Sr5Sn3 (#69), tin-site arsenic (8-fold site), 1-in-12 replacement
functional: hybrid DFT (HSE06)
remark: doubtful: it includes the strain energy of another functional's geometry
ΔE_sub: -0.71 eV

Al2SiSe (#122), silicon-site arsenic, 1-in-8 replacement
functional: DFT (r2SCAN)
ΔE_sub: -0.43 eV

Zr3O (#167), zirconium-site palladium, 1-in-24 replacement
functional: hybrid DFT (HSE06)
remark: doubtful: it includes the strain energy of another functional's geometry
ΔE_sub: 0.96 eV

CaRhAl5 (#123), calcium-site lanthanum, 1-in-4 replacement
functional: DFT (r2SCAN)
remark: doubtful
ΔE_sub: -0.61 eV

Ta2Pd9Te (P4/mmm), Nb substituting for Ta, 1 in 4
functional: MACE-MPA-0 (machine-learned potential)
ΔE_sub: 0.25 eV

Sc4TiAl3 (P4/mmm), Hf substituting for Sc, 1 in 16
functional: DFT (PBEsol)
ΔE_sub: 0.17 eV

Sr2Hf3S8 (C2/m), P substituting for S (site 2 of 3), 1 in 16
functional: DFT (r2SCAN)
ΔE_sub: 2.84 eV

Zn2SSe (#8), sulfur-site phosphorus (site 1 of 3), 1-in-9 replacement
functional: DFT (r2SCAN)
ΔE_sub: 2.48 eV

delafossite AgInO2, indium-site lutetium, 1-in-7 replacement
functional: PET-OMat-S (machine-learned potential)
ΔE_sub: -5.01 eV

Cd6S2Se3Te (Cm), P substituting for Se (site 2 of 3), 1 in 9
functional: vdW-DF3-opt2
ΔE_sub: 1.79 eV

Mg5AgZn2 (Fmmm), Cu substituting for Zn, 1 in 8
functional: hybrid DFT (HSE06)
remark: doubtful: it includes the strain energy of another functional's geometry
ΔE_sub: -0.10 eV

La2Ni4GeP3 (#115), germanium-site antimony, 1-in-4 replacement
functional: DFT (PBEsol)
ΔE_sub: 0.91 eV

TiNb6Ga (#38), gallium-site silicon, 1-in-4 replacement
functional: N12
remark: doubtful: it includes the strain energy of another functional's geometry
ΔE_sub: -0.58 eV

ScNi6Si6 (#162), nickel-site cobalt, 1-in-18 replacement
functional: DFT (r2SCAN)
ΔE_sub: 0.20 eV

Y5Al3C4 (#127), carbon-site silicon (next to 1 Al), 1-in-16 replacement
functional: hybrid DFT (HSE06)
ΔE_sub: 1.84 eV

Ga8P3As3Sb2 (#38), gallium-site tin (next to 4 As), 1-in-16 replacement
functional: DFT (r2SCAN)
ΔE_sub: 1.51 eV

Co2ZrSi2 (#139), cobalt-site platinum, 1-in-10 replacement
functional: r2SCAN+rVV10
ΔE_sub: -0.35 eV

InGa2As3 (#20), indium-site lead, 1-in-4 replacement
functional: hybrid DFT (HSE06)
remark: doubtful: it includes the strain energy of another functional's geometry
ΔE_sub: 1.62 eV

AlBAs2 (#115), arsenic-site selenium (next to 2 Al and 2 B), 1-in-16 replacement
functional: vdW-DF3-opt2
remark: doubtful: it includes the strain energy of another functional's geometry
ΔE_sub: 0.54 eV

Sc5AgS8 (I-4m2), Se substituting for S (next to 4 Sc), 1 in 16
functional: DFT (r2SCAN)
ΔE_sub: 0.45 eV

WMo3Se5Te3 (P1), As substituting for Te (next to 2 Mo and 1 W), 1 in 6
functional: HSE06+D3(BJ)
remark: doubtful: it includes the strain energy of another functional's geometry
ΔE_sub: 0.82 eV

K2MnCl6 (#225), chlorine-site selenium, 1-in-24 replacement
functional: DFT (r2SCAN)
ΔE_sub: 2.62 eV

Cd3HgTe4 (#121), tellurium-site selenium, 1-in-16 replacement
functional: DFT (r2SCAN)
ΔE_sub: -0.24 eV

MgAg2GaF7 (#74), fluorine-site oxygen (next to 1 Ga), 1-in-28 replacement
functional: DFT (r2SCAN)
ΔE_sub: 2.60 eV

orthorhombic ZnSiN2 (#33), zinc-site cobalt, 1-in-8 replacement
functional: r2SCAN+rVV10
ΔE_sub: 1.15 eV

Ba2MgBi2 (#15), magnesium-site gold, 1-in-6 replacement
functional: DFT (PBEsol)
ΔE_sub: 0.61 eV

Mg3Pb4S3Se4 (#8), selenium-site chlorine (site 4 of 4), 1-in-12 replacement
functional: hybrid DFT (HSE06)
ΔE_sub: -0.14 eV

La3NiInS7 (#173), sulfur-site chlorine (site 1 of 3), 1-in-14 replacement
functional: hybrid DFT (HSE06)
remark: not the ground state; doubtful: it includes the strain energy of another functional's geometry
ΔE_sub: 0.37 eV

Cd4Hg2Se3Te3 (#156), mercury-site silver (next to 1 Se and 3 Te), 1-in-6 replacement
functional: hybrid DFT (HSE06)
remark: doubtful: it includes the strain energy of another functional's geometry
ΔE_sub: 0.65 eV

beta-MoSi2 (#180), silicon-site manganese, 1-in-18 replacement
functional: WC
remark: doubtful: it includes the strain energy of another functional's geometry
ΔE_sub: 1.20 eV

LaYIn6 (#123), indium-site aluminum (next to 8 In, 2 La and 2 Y), 1-in-24 replacement
functional: DFT (LDA)
remark: doubtful: it includes the strain energy of another functional's geometry
ΔE_sub: 0.33 eV

GaAl5 (#187), gallium-site copper, 1-in-4 replacement
functional: MS-B86bl
remark: doubtful: it includes the strain energy of another functional's geometry
ΔE_sub: 0.06 eV